First-principles data

With GGA-PBE, we obtain for GaAlSb₂ [P4̄m2, #115] ((001) in-plane biaxial strain of -1%) a lattice strain perpendicular to the (001) planes of 0.893 %. With GGA-PBE, we obtain for Sr₂TiNbO₆ [P4/mmm, #123] ((001) in-plane biaxial strain of -3%) a lattice strain perpendicular to the (001) planes of 1.811 %. Calculations on ZrMoCoSi₂ [I4̄m2, #119] ((001) in-plane biaxial strain of +0.5%) with GGA-PBEsol yield a lattice strain perpendicular to the (001) planes of -0.572 %. Calculations on YFe₄Al₈ [I4/mmm, #139] ((001) in-plane biaxial strain of +0.8%) with GGA-PBEsol yield a lattice strain perpendicular to the (001) planes of -0.307 %. With r²SCAN+D3(BJ), we obtain for α-SnO [P4/nmm, #129] ((001) in-plane biaxial strain of +2.4%) a lattice strain perpendicular to the (001) planes of -1.692 %. With GGA-PBE, we obtain for LiScCoH₅ [P4/nmm, #129] ((001) in-plane biaxial strain of -1.5%) a lattice strain perpendicular to the (001) planes of 0.660 %. With GGA-PBE, we obtain for PbGeTi₂O₆ [I4mm, #107] ((001) in-plane biaxial strain of -3%) a lattice strain perpendicular to the (001) planes of 4.871 %. Calculations on Ba₂RuTaO₆ [P4/mmm, #123] ((001) in-plane biaxial strain of +3.6%) with GGA-PBEsol yield a lattice strain perpendicular to the (001) planes of -1.609 %.